We ran DFT-r2SCAN on HfTi2N3 [Immm] and found that its polarization contrast in reflectance at 633 nm is 9 points, its mean imaginary relative permittivity ε″ due to interband transitions in the 800–2500 nm range is 20.8, its volume-normalized absorption cross-section of a small spherical particle in water, averaged over λ = 700–1350 nm is 1.8 μm² per μm³ and its volume-normalized absorption cross-section of a small spherical particle in water, averaged over λ = 400–700 nm is 47.3 μm² per μm³.

When AlCd4Y5 [P4/mmm] is calculated with G₀W₀@r2SCAN, the G0W0 electron lifetime at 2 eV is 3.9 fs, the mean free path for inelastic scattering of 2 eV electrons at the G0W0 level is 1.4 nm, the mean free path for inelastic scattering of 5 eV electrons at the G0W0 level is 0.43 nm, the G0W0 quasiparticle lifetime of holes 2 eV below the Fermi level is 2.9 fs and the G0W0 hole inelastic mean free path at 2 eV is 1.7 nm.